Calculated properties

| crystal | case | functional | number of Mo lattice sites left unoccupied | number of S lattice sites left unoccupied | residual misplaced atom count (interstitial, shifted or anti-site) | number of atoms that replaced another atom of the same element | final PKA displacement [Å] |
|---|---|---|---|---|---|---|---|
| molybdenum disulphide (MoS₂) | recoiling Mo atom, polytype 2H, knock-on atom with 6 bonds to S, 150-atom box at 0 K, r2SCAN+rVV10 cell parameters, knock-on direction roughly 3° from [-1010] and 38° away from heading toward a bonded neighbor, S atom 1.9 Å ahead lying 1.5 Å off the launch axis, initial kinetic energy 51.4 eV, one simulation | r2SCAN molecular dynamics | 1 | 0.00 | 3 | 1 | 1.8 |